DFT results

compound, symmetry, case, method, remark, result
niobium(IV) selenide, P63mc, under uniaxial strain of -1% in the [11-20] direction, r²SCAN+D3(BJ), -, N(E) within ~0.4 eV of EF 0.717 states/eV per atom; elastic strain energy 0.993 meV/atom; tension-positive uniaxial stress -1.365 GPa
Cl6Cs2LiSb, Fm-3m, -, MS1, -, theoretical band gap 3.22 eV
GaMg5Mn2, Pbam, -, DFT-PBEsol, without LO-TO splitting, highest optical phonon frequency at Γ 323 cm⁻¹
Ba2Fe13O22, Cmce, -, DFT-r2SCAN, -, volumetric mass density 5.462 g/cc; average nearest-neighbour interatomic distance 1.998 Å; lattice parameter a 11.68 Å; b lattice parameter 10.06 Å; cell parameter along the c axis 14.00 Å; average Fe-site bond length (6 nearest neighbors) 2.030 Å
Al3GaInN7Y2, Cm, -, LAK, doubtful: it includes the strain energy of another functional's geometry, E_f -1.12 eV atom⁻¹
AlGaIn2N4, P3m1, -, B3PW91, -, theoretical min. direct gap 1.851 eV
MoO6TiV, P-31c, fixed TiMoTaO6 cell, DFT-r2SCAN, -, average nearest-neighbour interatomic distance 2.024 Å; average V-site bond length (6 nearest neighbors) 2.033 Å
NaGaO2, P63/mmc, on the lattice of CuGaO2, DFT-HSE06, -, theoretical min. direct gap 3.680 eV